Relaxed structures from a DFT study of these cases:
- O on N's site with added H near the interface of Si3N4 on the polar faces of GaN
- O on N's site near the interface of Si3N4 on the polar faces of GaN

They can include metastable forms and reference structures, such as a clean host or a free molecule. Learned potentials proposed many of the starting structures, and made any amorphous part.

A periodic cell (Ga75H21N145OSi50, net moment 1 μB), relaxed in r2SCAN:
292
Lattice="11.4786 0 0 -0.4415 11.4701 0 -0.2932 -0.2245 23.9293" pbc="T T T"
H 7.24 10.299 0.02
N 10.162 1.231 0.434
N 0.035 6.63 0.535
N 9.183 4.405 0.678
N 1.685 0.433 0.834
N 6.992 1.968 0.788
N 3.837 2.715 0.834
N 0.761 3.567 0.831
N 6.132 4.981 0.76
N 2.167 8.858 0.826
N 10.539 9.636 0.773
N 4.301 11.092 0.779
N 3.058 5.777 0.868
N 8.304 7.357 0.923
N 5.265 8.08 0.898
N 7.417 10.405 1.009
Ga 8.739 2.498 1.243
Ga 10.138 7.839 1.338
Ga 9.235 10.976 1.307
Ga 6.529 0.278 1.439
Ga 3.37 0.904 1.449
Ga 0.401 1.679 1.352
Ga 5.691 3.17 1.401
Ga 10.949 4.876 1.413
Ga 4.754 6.257 1.402
Ga 1.781 7.03 1.356
Ga 0.838 10.185 1.377
Ga 2.579 4.083 1.459
Ga 7.849 5.56 1.452
Ga 3.913 9.343 1.483
Ga 7.004 8.617 1.553
N 0.356 1.741 3.33
N 8.795 2.506 3.262
N 10.967 4.832 3.334
N 1.69 7.091 3.344
N 10.105 7.848 3.304
N 9.22 10.939 3.289
N 6.532 0.2 3.395
N 3.472 0.949 3.401
N 5.652 3.262 3.363
N 2.568 4.003 3.403
N 7.874 5.551 3.374
N 4.813 6.317 3.394
N 3.909 9.365 3.418
N 0.814 10.124 3.355
N 6.999 8.614 3.472
Ga 1.679 0.452 3.984
Ga 10.091 1.24 3.984
Ga 7.015 2 3.954
Ga 3.9 2.736 4.023
Ga 0.799 3.508 3.994
Ga 9.212 4.265 3.978
Ga 6.109 5.024 4.011
Ga 3.013 5.805 3.972
Ga -0.056 6.6 4.009
Ga 8.358 7.33 4.007
Ga 5.228 8.084 3.983
Ga 2.111 8.86 4.012
Ga 10.529 9.648 3.969
Ga 7.46 10.44 3.996
Ga 4.346 11.168 4.047
N 7.008 1.988 5.928
N 9.214 4.276 5.931
N 3.022 5.813 5.941
N 10.527 9.646 5.932
N 1.69 0.456 5.958
N 10.093 1.225 5.951
N 3.904 2.746 5.975
N 0.809 3.51 5.951
N 6.119 5.041 5.956
N -0.065 6.581 5.958
N 8.336 7.34 5.951
O 5.227 8.098 5.981
N 2.134 8.869 5.964
N 7.448 10.416 5.952
N 4.35 11.156 5.993
Ga 6.563 0.217 6.607
Ga 3.441 0.974 6.624
Ga 0.379 1.732 6.626
Ga 8.765 2.493 6.588
Ga 5.676 3.236 6.595
Ga 2.569 4.017 6.603
Ga 10.979 4.787 6.593
Ga 7.891 5.547 6.571
Ga 4.764 6.226 6.621
Ga 1.704 7.083 6.6
Ga 10.111 7.876 6.602
Ga 7.078 8.648 6.596
Ga 3.839 9.425 6.634
Ga 0.8 10.156 6.624
Ga 9.224 10.919 6.611
N 8.759 2.498 8.54
N 5.666 3.241 8.545
N 10.993 4.791 8.545
N 7.88 5.566 8.505
N 4.789 6.297 8.54
N 1.716 7.09 8.538
N 10.107 7.905 8.55
N 6.99 8.626 8.512
N 3.896 9.354 8.546
N 6.547 0.197 8.564
N 3.447 0.967 8.578
N 0.39 1.728 8.599
N 2.578 4.021 8.56
N 0.819 10.149 8.594
N 9.213 10.909 8.57
Ga 9.208 4.299 9.134
Ga -0.057 6.6 9.144
Ga 8.338 7.35 9.129
Ga 10.087 1.229 9.201
Ga 6.995 1.983 9.196
Ga 3.898 2.752 9.224
Ga 0.832 3.513 9.248
Ga 6.134 5.016 9.167
Ga 3.006 5.8 9.208
Ga 5.234 8.084 9.151
Ga 2.127 8.858 9.234
Ga 7.445 10.405 9.197
Ga 4.321 11.149 9.187
Ga 1.707 0.445 9.292
Ga 10.546 9.68 9.291
N 8.345 7.378 11.04
N 10.064 1.242 11.141
N 9.199 4.341 11.057
N 6.142 4.986 11.113
N 3.007 5.802 11.149
N -0.058 6.635 11.062
N 5.247 8.047 11.078
N 4.278 11.092 11.118
N 6.994 1.961 11.162
N 3.898 2.757 11.177
N 0.829 3.528 11.245
N 2.149 8.832 11.185
N 7.431 10.394 11.16
N 1.721 0.429 11.276
N 10.558 9.743 11.322
Ga 6.478 0.156 11.721
Ga 8.776 2.564 11.704
Ga 10.962 4.867 11.659
Ga 7.873 5.623 11.722
Ga 4.798 6.251 11.712
Ga 10.094 7.9 11.736
Ga 7.001 8.588 11.71
Ga 5.669 3.218 11.783
Ga 1.675 7.05 11.823
Ga 3.933 9.283 11.762
Ga 3.493 0.966 11.871
Ga 0.351 1.712 11.86
Ga 2.604 4.051 11.93
Ga 9.131 10.999 11.878
Ga 0.93 10.105 12.019
H 0.203 1.528 13.398
H 3.789 1.127 13.455
N 6.103 -0.014 13.55
N 8.944 2.949 13.556
N 10.794 5.198 13.591
N 8.082 5.774 13.638
N 5.013 6.099 13.605
N 9.998 7.817 13.633
N 6.984 8.278 13.597
N 1.404 7.122 13.745
N 4.062 8.676 13.749
N 2.952 4.272 13.803
N 9.024 -0.009 13.943
N 5.58 3.132 13.869
H -0.014 4.533 14.009
N 1.574 9.81 13.966
H 6.552 3.378 14.093
Si 9.15 4.57 14.087
H 4.266 9.613 14.132
Si 8.403 7.417 14.153
Si 5.498 7.605 14.2
Si -0.217 6.834 14.269
Si 4.559 4.644 14.359
H 0.446 2.656 14.452
Si 2.386 8.33 14.488
H 9.323 10.963 14.489
Si 5.587 1.319 14.572
Si 6.958 11.169 14.624
Si 8.831 1.71 14.716
N 0.551 3.394 15.154
N 7.249 1.369 15.28
Si 2.175 3.898 15.27
Si 0.897 10.591 15.256
N 1.52 0.799 15.505
N 10.671 10.636 15.679
N 3.368 2.729 15.849
N 9.203 4.323 15.754
N 4.652 0.445 15.906
N 10.095 1.83 15.913
N 5.696 7.64 15.911
N 8.471 7.855 15.859
N 6.588 10.165 15.93
N -0.385 6.784 16.018
N 4.712 4.824 16.089
Si 10.614 3.453 16.176
N 2.806 8.033 16.175
Si -0.104 0.798 16.281
Si 3.019 1.167 16.281
H 9.045 5.112 16.366
N 1.955 5.247 16.4
Si 7.04 8.581 16.445
Si 9.807 7.579 16.901
Si 4.377 7.919 16.906
N 1.291 10.023 16.899
Si 5.27 10.855 16.921
Si 4.54 3.332 16.981
H 6.422 2.049 17.061
Si 3.45 5.385 17.204
Si 0.502 5.745 17.155
Si -0.362 10.191 17.3
N 4.25 9.568 17.535
N 11.075 4.203 17.615
Si 2.512 9.16 17.605
N 5.697 2.35 17.719
H 6.812 6.04 17.837
N 2.593 1.343 17.929
N 10.306 8.909 17.943
N -0.144 0.309 18.003
N 9.398 6.428 18.09
N 4.067 6.688 18.104
N 6.857 0.111 18.173
N 3.499 3.992 18.198
N 7.088 8.758 18.157
H 2.046 0.602 18.341
H 8.747 2.131 18.638
N 0.607 6.739 18.591
Si 7.927 5.984 18.795
Si 2.671 2.723 18.935
Si 7.374 10.351 18.882
N 9.642 2.197 19.118
Si 10.062 3.878 19.052
Si 5.918 1.265 19.15
N 8.355 4.417 19.334
N 2.109 8.842 19.338
Si 10.363 0.678 19.417
Si 10.568 6.504 19.374
N 8.98 10.663 19.505
Si 10.112 9.289 19.646
Si 6.503 8.117 19.722
Si 4.279 6.268 19.827
Si 1.608 7.26 19.942
N 4.979 -0.072 19.952
N 1.296 3.02 19.96
N 3.809 2.295 20.124
N 10.928 4.969 20.077
N 5.429 4.894 20.167
N 7.499 6.852 20.25
N 2.567 5.851 20.273
N 9.9 7.764 20.32
N 4.896 7.915 20.276
N 6.64 9.746 20.319
N 6.4 2.466 20.368
Si 7.116 4.029 20.434
N 2.144 0.311 20.508
Si 1.125 4.646 20.61
N -0.027 9.882 20.601
Si 1.719 10.057 20.585
Si 3.776 0.734 20.795
Si 4.895 3.361 20.754
Si 4.782 9.729 20.805
N 10.989 0.931 21.13
Si 1.13 1.591 21.05
H -0.386 10.696 21.115
Si 8.695 7.365 21.471
H 0.168 8.228 21.521
N 0.708 7.362 21.56
N 3.138 9.87 21.678
Si 7.261 10.089 21.917
N 8.363 0.28 22.143
N 7.364 4.297 22.171
N 0.777 4.825 22.32
N 8.204 8.739 22.323
N 4.517 3.633 22.412
N 9.548 6.022 22.361
N 5.53 10.141 22.407
H 7.563 0.822 22.492
N 4.079 0.934 22.472
Si 9.805 1.253 22.494
N 1.675 2.296 22.534
N 10.121 3.03 22.514
H 5.495 6.118 22.561
Si -0.16 6.234 22.645
Si 8.97 4.392 22.832
Si 5.788 4.719 22.938
Si 3.427 2.402 23.042
Si 0.38 3.348 23.038
Si 4.051 10.823 22.957
H 1.933 8.634 23.732
H 10.176 9.396 23.681
H 7.954 7.292 23.841
H 5.012 7.913 23.807

A periodic cell (Ga75H21N145OSi50, charge +1), relaxed in r2SCAN:
292
Lattice="11.4786 0 0 -0.4415 11.4701 0 -0.2932 -0.2245 23.9293" pbc="T T T"
H 7.24 10.297 0.027
N 10.159 1.233 0.444
N 0.032 6.629 0.544
N 9.184 4.404 0.685
N 1.684 0.434 0.845
N 6.992 1.969 0.801
N 3.837 2.715 0.838
N 0.761 3.567 0.835
N 6.13 4.984 0.765
N 2.167 8.858 0.833
N 10.537 9.636 0.779
N 4.301 11.091 0.785
N 3.057 5.777 0.884
N 8.303 7.357 0.93
N 5.265 8.081 0.907
N 7.416 10.405 1.016
Ga 8.74 2.5 1.241
Ga 10.136 7.839 1.338
Ga 9.233 10.977 1.306
Ga 6.527 0.277 1.437
Ga 3.371 0.905 1.447
Ga 0.399 1.681 1.352
Ga 5.688 3.173 1.398
Ga 10.95 4.875 1.412
Ga 4.755 6.258 1.402
Ga 1.778 7.03 1.357
Ga 0.837 10.185 1.377
Ga 2.578 4.08 1.458
Ga 7.847 5.558 1.45
Ga 3.912 9.344 1.486
Ga 7.005 8.618 1.556
N 0.354 1.742 3.334
N 8.796 2.505 3.266
N 10.966 4.833 3.336
N 1.688 7.091 3.35
N 10.103 7.848 3.307
N 9.219 10.938 3.293
N 6.532 0.199 3.397
N 3.473 0.948 3.403
N 5.651 3.263 3.365
N 2.568 4.001 3.406
N 7.874 5.55 3.376
N 4.813 6.319 3.401
N 3.909 9.363 3.426
N 0.813 10.123 3.358
N 6.998 8.614 3.479
Ga 7.014 2.001 3.948
Ga 1.678 0.453 3.979
Ga 10.091 1.239 3.984
Ga 3.899 2.736 4.021
Ga 0.799 3.508 3.991
Ga 9.212 4.265 3.975
Ga 6.108 5.024 4.009
Ga 3.012 5.804 3.966
Ga -0.057 6.6 4.009
Ga 8.358 7.328 4.005
Ga 5.228 8.084 3.979
Ga 2.109 8.86 4.011
Ga 10.528 9.648 3.967
Ga 7.458 10.441 3.994
Ga 4.345 11.169 4.045
N 7.007 1.99 5.924
N 0.807 3.511 5.949
N 9.213 4.276 5.928
N 3.021 5.815 5.938
N 8.333 7.341 5.95
N 10.525 9.645 5.93
N 7.445 10.415 5.95
N 1.688 0.455 5.956
N 10.091 1.223 5.95
N 3.903 2.745 5.973
N 6.117 5.043 5.955
N -0.07 6.582 5.958
O 5.226 8.098 5.981
N 2.134 8.868 5.963
N 4.351 11.154 5.991
Ga 6.562 0.22 6.604
Ga 3.44 0.973 6.621
Ga 0.378 1.731 6.623
Ga 8.764 2.493 6.586
Ga 5.675 3.236 6.592
Ga 2.569 4.016 6.599
Ga 10.977 4.786 6.592
Ga 7.89 5.546 6.569
Ga 4.761 6.22 6.62
Ga 1.701 7.082 6.599
Ga 10.109 7.877 6.603
Ga 7.08 8.649 6.594
Ga 3.834 9.428 6.634
Ga 0.798 10.155 6.621
Ga 9.223 10.918 6.61
N 8.758 2.496 8.535
N 5.666 3.24 8.538
N 10.992 4.79 8.539
N 7.879 5.565 8.499
N 4.789 6.296 8.533
N 1.715 7.088 8.533
N 10.105 7.904 8.546
N 6.987 8.625 8.505
N 3.897 9.351 8.539
N 6.547 0.196 8.557
N 3.446 0.964 8.571
N 0.388 1.727 8.592
N 2.578 4.02 8.553
N 0.817 10.145 8.587
N 9.212 10.907 8.565
Ga 9.207 4.298 9.133
Ga -0.059 6.598 9.143
Ga 8.336 7.348 9.128
Ga 10.086 1.228 9.199
Ga 6.994 1.983 9.194
Ga 3.897 2.75 9.221
Ga 0.832 3.512 9.246
Ga 6.134 5.013 9.166
Ga 3.004 5.798 9.207
Ga 5.233 8.082 9.151
Ga 2.126 8.856 9.232
Ga 7.443 10.405 9.196
Ga 4.32 11.147 9.185
Ga 1.705 0.442 9.286
Ga 10.544 9.68 9.292
N 8.342 7.378 11.033
N 10.061 1.241 11.134
N 9.197 4.341 11.051
N 6.139 4.985 11.107
N 3.006 5.801 11.143
N -0.06 6.634 11.057
N 5.245 8.046 11.073
N 4.277 11.09 11.111
N 6.992 1.961 11.154
N 3.895 2.755 11.169
N 0.828 3.526 11.237
N 2.148 8.831 11.178
N 7.428 10.393 11.154
N 1.714 0.424 11.259
N 10.553 9.742 11.315
Ga 6.475 0.157 11.721
Ga 8.774 2.564 11.702
Ga 10.96 4.866 11.659
Ga 7.871 5.622 11.722
Ga 4.796 6.25 11.713
Ga 10.092 7.897 11.737
Ga 6.998 8.587 11.71
Ga 5.665 3.215 11.783
Ga 1.674 7.049 11.822
Ga 3.932 9.282 11.763
Ga 3.483 0.961 11.868
Ga 0.35 1.709 11.854
Ga 2.603 4.049 11.93
Ga 9.126 11 11.879
Ga 0.929 10.103 12.017
H 3.731 1.105 13.441
H 0.211 1.513 13.389
N 6.104 -0.006 13.549
N 8.947 2.947 13.55
N 10.794 5.197 13.586
N 8.082 5.773 13.632
N 5.014 6.098 13.602
N 9.998 7.817 13.63
N 6.984 8.278 13.592
N 1.403 7.122 13.739
N 4.061 8.679 13.742
N 2.953 4.271 13.799
N 9.03 -0.016 13.928
N 5.582 3.128 13.864
H -0.014 4.531 14.008
N 1.567 9.81 13.956
H 6.554 3.38 14.085
Si 9.151 4.569 14.085
H 4.264 9.614 14.13
Si 8.402 7.417 14.153
Si 5.497 7.606 14.199
Si -0.217 6.833 14.268
Si 4.558 4.644 14.36
H 0.449 2.654 14.454
Si 2.384 8.331 14.484
H 9.329 10.958 14.482
Si 5.61 1.324 14.586
Si 6.964 11.164 14.619
Si 8.841 1.709 14.711
N 0.552 3.396 15.15
N 7.264 1.364 15.281
Si 2.176 3.899 15.269
Si 0.895 10.592 15.252
N 1.522 0.8 15.504
N 10.67 10.638 15.676
N 3.371 2.731 15.847
N 9.204 4.322 15.75
N 4.66 0.452 15.903
N 10.1 1.83 15.907
N 5.695 7.641 15.907
N 8.47 7.852 15.857
N 6.591 10.165 15.927
N -0.386 6.783 16.016
N 4.713 4.825 16.088
Si 10.616 3.454 16.176
N 2.806 8.035 16.169
Si -0.1 0.797 16.282
Si 3.022 1.169 16.279
H 9.041 5.109 16.364
N 1.955 5.249 16.397
Si 7.04 8.58 16.446
Si 9.806 7.577 16.9
Si 4.376 7.92 16.903
N 1.289 10.019 16.892
Si 5.274 10.856 16.921
Si 4.541 3.333 16.983
H 6.429 2.055 17.071
Si 3.45 5.386 17.204
Si 0.503 5.745 17.155
Si -0.364 10.189 17.297
N 4.249 9.57 17.531
N 11.076 4.202 17.616
Si 2.512 9.162 17.603
N 5.698 2.352 17.723
H 6.81 6.037 17.842
N 2.595 1.343 17.928
N 10.304 8.908 17.942
N -0.143 0.307 18.003
N 9.398 6.427 18.09
N 4.065 6.69 18.103
N 6.856 0.11 18.175
N 3.498 3.993 18.199
N 7.087 8.758 18.157
H 2.047 0.602 18.338
H 8.746 2.13 18.647
N 0.607 6.74 18.591
Si 7.927 5.983 18.797
Si 2.672 2.722 18.936
Si 7.374 10.351 18.884
N 9.644 2.197 19.121
Si 10.063 3.878 19.054
Si 5.918 1.264 19.154
N 8.356 4.417 19.339
N 2.11 8.844 19.338
Si 10.363 0.676 19.417
Si 10.567 6.504 19.374
N 8.981 10.663 19.507
Si 10.113 9.288 19.646
Si 6.503 8.116 19.722
Si 4.277 6.269 19.827
Si 1.608 7.261 19.942
N 4.98 -0.074 19.958
N 1.297 3.019 19.965
N 3.809 2.294 20.127
N 10.929 4.97 20.08
N 5.429 4.895 20.174
N 2.566 5.852 20.275
N 7.5 6.852 20.252
N 9.901 7.763 20.322
N 4.895 7.915 20.277
N 6.642 9.745 20.322
N 6.4 2.464 20.374
Si 7.116 4.029 20.437
N 2.144 0.311 20.512
Si 1.127 4.647 20.611
N -0.027 9.881 20.602
Si 1.718 10.056 20.586
Si 3.777 0.733 20.797
Si 4.896 3.36 20.757
Si 4.782 9.726 20.807
N 10.989 0.93 21.136
Si 1.131 1.591 21.053
H -0.387 10.694 21.117
Si 8.694 7.366 21.472
H 0.166 8.229 21.524
N 0.707 7.364 21.566
N 3.138 9.867 21.683
Si 7.262 10.086 21.92
N 8.364 0.278 22.149
N 7.363 4.297 22.178
N 0.777 4.825 22.325
N 8.205 8.737 22.333
N 4.517 3.633 22.417
N 9.547 6.022 22.368
N 5.532 10.137 22.414
H 7.559 0.824 22.479
N 4.078 0.933 22.477
Si 9.803 1.255 22.49
N 1.674 2.294 22.54
N 10.12 3.03 22.522
H 5.493 6.123 22.569
Si -0.162 6.233 22.643
Si 8.97 4.393 22.833
Si 5.786 4.722 22.936
Si 3.426 2.401 23.042
Si 0.38 3.348 23.039
Si 4.05 10.82 22.956
H 1.935 8.634 23.74
H 10.171 9.395 23.687
H 7.954 7.296 23.848
H 5.013 7.916 23.816

A periodic cell (Ga75H21N145OSi50, charge +1), relaxed in HSE06:
292
Lattice="11.4786 0 0 -0.4415 11.4701 0 -0.2932 -0.2245 23.9293" pbc="T T T"
H 7.244 10.295 0.027
N 10.161 1.233 0.444
N 0.03 6.63 0.538
N 9.185 4.405 0.681
N 6.995 1.968 0.821
N 3.839 2.716 0.835
N 0.763 3.567 0.831
N 6.131 4.984 0.761
N 2.167 8.859 0.84
N 10.538 9.637 0.787
N 4.304 11.088 0.778
N 1.685 0.434 0.865
N 3.057 5.778 0.905
N 8.306 7.36 0.932
N 5.267 8.081 0.915
N 7.418 10.403 1.015
Ga 8.744 2.501 1.242
Ga 10.138 7.839 1.341
Ga 9.233 10.977 1.309
Ga 6.529 0.273 1.439
Ga 3.377 0.905 1.444
Ga 0.401 1.684 1.353
Ga 5.689 3.175 1.398
Ga 10.952 4.876 1.406
Ga 7.849 5.56 1.447
Ga 4.758 6.257 1.405
Ga 1.775 7.031 1.359
Ga 0.838 10.185 1.387
Ga 2.579 4.077 1.459
Ga 3.914 9.344 1.488
Ga 7.007 8.618 1.56
N 0.354 1.743 3.336
N 8.799 2.506 3.267
N 10.967 4.833 3.332
N 10.104 7.847 3.311
N 9.219 10.938 3.296
N 6.533 0.196 3.399
N 3.477 0.948 3.402
N 5.652 3.264 3.366
N 2.568 3.999 3.407
N 7.876 5.55 3.374
N 4.816 6.319 3.405
N 1.687 7.091 3.352
N 3.91 9.363 3.428
N 0.814 10.122 3.365
N 7 8.613 3.482
Ga 7.015 2 3.943
Ga 1.681 0.454 3.976
Ga 10.092 1.239 3.986
Ga 3.901 2.735 4.021
Ga 0.799 3.509 3.991
Ga 9.214 4.266 3.974
Ga 6.111 5.023 4.01
Ga 3.013 5.803 3.962
Ga -0.056 6.598 4.01
Ga 8.359 7.326 4.006
Ga 5.229 8.084 3.98
Ga 2.111 8.859 4.014
Ga 10.528 9.647 3.971
Ga 7.46 10.44 3.997
Ga 4.347 11.169 4.047
N 7.008 1.988 5.923
N 0.808 3.511 5.949
N 9.213 4.276 5.928
N 3.022 5.814 5.937
N 10.525 9.643 5.933
N 1.69 0.454 5.955
N 10.091 1.222 5.952
N 3.905 2.744 5.974
N 6.118 5.043 5.956
N -0.069 6.581 5.959
N 8.333 7.34 5.952
O 5.228 8.097 5.983
N 2.136 8.866 5.965
N 7.446 10.413 5.953
N 4.352 11.152 5.993
Ga 6.563 0.219 6.604
Ga 3.441 0.972 6.621
Ga 0.379 1.731 6.621
Ga 8.764 2.493 6.584
Ga 5.676 3.235 6.591
Ga 2.57 4.015 6.597
Ga 10.978 4.785 6.592
Ga 7.891 5.545 6.57
Ga 4.762 6.218 6.619
Ga 1.702 7.08 6.599
Ga 10.11 7.875 6.604
Ga 7.082 8.648 6.596
Ga 3.835 9.427 6.635
Ga 0.799 10.155 6.619
Ga 9.223 10.917 6.612
N 8.758 2.495 8.534
N 5.667 3.239 8.537
N 10.992 4.789 8.539
N 7.879 5.563 8.5
N 4.789 6.295 8.533
N 1.715 7.086 8.534
N 10.105 7.902 8.548
N 6.987 8.623 8.507
N 3.898 9.349 8.54
N 6.548 0.194 8.558
N 3.448 0.962 8.571
N 0.389 1.726 8.59
N 2.579 4.019 8.551
N 0.817 10.143 8.585
N 9.212 10.905 8.567
Ga 9.208 4.296 9.133
Ga -0.058 6.596 9.144
Ga 8.337 7.347 9.129
Ga 10.086 1.227 9.196
Ga 6.995 1.981 9.193
Ga 3.897 2.749 9.219
Ga 0.833 3.512 9.242
Ga 6.134 5.011 9.166
Ga 3.005 5.797 9.207
Ga 5.233 8.079 9.153
Ga 2.126 8.854 9.23
Ga 7.443 10.403 9.198
Ga 4.322 11.145 9.185
Ga 1.705 0.439 9.281
Ga 10.545 9.678 9.291
N 8.341 7.375 11.034
N 10.061 1.24 11.132
N 9.199 4.338 11.052
N 6.14 4.981 11.107
N 3.007 5.801 11.143
N -0.061 6.632 11.058
N 5.245 8.042 11.075
N 4.281 11.084 11.112
N 6.992 1.96 11.153
N 3.896 2.753 11.167
N 0.83 3.526 11.232
N 2.148 8.829 11.177
N 7.427 10.39 11.158
N 1.715 0.421 11.252
N 10.552 9.739 11.315
Ga 6.476 0.157 11.723
Ga 8.774 2.562 11.701
Ga 10.961 4.864 11.658
Ga 7.872 5.619 11.721
Ga 4.798 6.245 11.716
Ga 10.09 7.893 11.738
Ga 6.998 8.583 11.713
Ga 0.353 1.708 11.844
Ga 5.664 3.211 11.782
Ga 1.673 7.049 11.822
Ga 3.931 9.276 11.76
Ga 3.484 0.957 11.862
Ga 2.606 4.048 11.928
Ga 9.127 11 11.874
Ga 0.929 10.101 12.013
H 3.714 1.099 13.44
H 0.217 1.512 13.386
N 8.948 2.946 13.549
N 6.111 0.014 13.554
N 10.799 5.192 13.587
N 8.086 5.767 13.631
N 5.018 6.088 13.604
N 9.993 7.808 13.629
N 6.981 8.267 13.594
N 1.397 7.127 13.738
N 4.058 8.67 13.74
N 2.952 4.273 13.8
N 9.031 -0.007 13.935
N 5.579 3.123 13.872
H -0.015 4.529 14.013
N 1.565 9.81 13.956
H 6.549 3.378 14.09
Si 9.158 4.566 14.081
H 4.265 9.601 14.131
Si 8.399 7.407 14.154
Si 5.495 7.597 14.199
Si -0.221 6.829 14.267
Si 4.553 4.637 14.365
H 0.46 2.65 14.468
Si 2.38 8.332 14.484
H 9.327 10.97 14.488
Si 5.621 1.336 14.598
Si 6.965 11.176 14.625
Si 8.848 1.714 14.715
N 0.559 3.397 15.156
N 7.271 1.37 15.291
Si 2.18 3.907 15.274
Si 0.901 10.594 15.254
N 1.529 0.8 15.509
N 9.21 4.318 15.745
N 10.678 10.645 15.675
N 3.373 2.739 15.847
N 4.666 0.466 15.904
N 10.112 1.833 15.906
N 5.694 7.643 15.906
N 8.467 7.849 15.857
N 6.591 10.169 15.926
N -0.391 6.78 16.013
N 4.704 4.827 16.093
Si 10.621 3.457 16.174
N 2.807 8.038 16.169
Si -0.091 0.8 16.282
Si 3.028 1.177 16.28
H 9.044 5.101 16.36
N 1.95 5.251 16.404
Si 7.038 8.583 16.44
Si 9.805 7.576 16.898
Si 4.378 7.925 16.902
N 1.29 10.02 16.891
Si 5.276 10.862 16.919
Si 4.535 3.337 16.988
H 6.418 2.049 17.073
Si 3.444 5.39 17.207
Si 0.493 5.746 17.155
Si -0.362 10.192 17.295
N 4.247 9.575 17.521
N 11.071 4.21 17.615
Si 2.513 9.161 17.597
N 5.688 2.349 17.723
H 6.811 6.047 17.846
N 2.594 1.353 17.925
N 10.303 8.909 17.935
N -0.14 0.308 18.001
N 9.402 6.426 18.091
N 4.063 6.696 18.102
N 6.846 0.115 18.175
N 3.501 4 18.206
N 7.084 8.764 18.153
H 2.047 0.612 18.334
N 0.604 6.744 18.587
H 8.744 2.141 18.678
Si 7.931 5.988 18.799
Si 2.678 2.724 18.94
Si 7.37 10.357 18.878
N 9.655 2.205 19.119
Si 10.066 3.887 19.052
Si 5.904 1.272 19.154
N 8.359 4.424 19.342
N 2.113 8.844 19.331
Si 10.368 0.68 19.415
Si 10.569 6.51 19.375
N 8.98 10.669 19.496
Si 10.111 9.294 19.634
Si 6.504 8.12 19.716
Si 4.277 6.274 19.822
Si 1.605 7.263 19.933
N 4.983 -0.074 19.957
N 1.306 3.027 19.969
N 3.82 2.287 20.122
N 10.934 4.976 20.078
N 5.429 4.901 20.183
N 7.499 6.856 20.25
N 2.566 5.858 20.27
N 9.897 7.772 20.318
N 4.897 7.922 20.269
N 6.643 9.748 20.317
N 6.401 2.476 20.366
Si 7.112 4.042 20.436
N 2.143 0.315 20.504
Si 1.131 4.656 20.609
N -0.023 9.886 20.584
Si 1.721 10.059 20.572
Si 3.776 0.726 20.799
Si 4.899 3.359 20.756
Si 4.786 9.733 20.799
Si 1.135 1.597 21.049
N 10.994 0.932 21.136
H -0.381 10.698 21.1
N 0.697 7.361 21.548
Si 8.692 7.37 21.467
H 0.151 8.22 21.495
N 3.143 9.882 21.669
Si 7.266 10.085 21.913
N 8.374 0.272 22.152
N 7.364 4.3 22.175
N 0.778 4.827 22.321
N 8.199 8.734 22.331
N 4.519 3.629 22.416
N 9.546 6.024 22.362
N 5.535 10.14 22.404
H 7.567 0.823 22.459
N 4.075 0.933 22.477
Si 9.81 1.254 22.493
N 1.676 2.297 22.538
N 10.122 3.029 22.524
H 5.487 6.12 22.567
Si -0.167 6.231 22.633
Si 8.971 4.394 22.831
Si 5.787 4.72 22.931
Si 4.055 10.822 22.949
Si 3.427 2.402 23.039
Si 0.38 3.349 23.035
H 1.932 8.639 23.749
H 10.174 9.395 23.698
H 5.017 7.914 23.826
H 7.961 7.303 23.852
